Calculated properties

Formula; Symmetry; Case; Theory; Vertical distance above the unrelaxed step edge [Å]; Lateral position relative to the bulk-terminated step edge (lower-terrace side positive) [Å]; Minimum S-Mo distance [Å]
Mo; Im-3m; atomic sulfur adsorbed on the (110) surface, (5 4 -1) vicinal without reconstruction, 11.5 Å wide terraces separated by steps running along [1-11], step-bound S with 2-fold coordination to edge Mo, S–S spacing 8.1 Å along the step; GGA-PBEsol; 1.53; 0.85; 2.30